When the La-Cu-Zn compound LaCu$_2$Zn$_2$ [I4/mmm, #139] is calculated with r2SCAN+D3(BJ), the average DOS within approximately ±0.2 eV of the Fermi level is 0.645 states/eV per atom. We ran r2SCAN meta-GGA on the Nb-Ru-Ir-Co compound NbRuIrCo [Pmmm, #47] and found that its average DOS within approximately ±0.2 eV of the Fermi level is 0.777 states/eV per atom and its avg. Fermi velocity v$_F$ is 4.268 10⁵ m/s.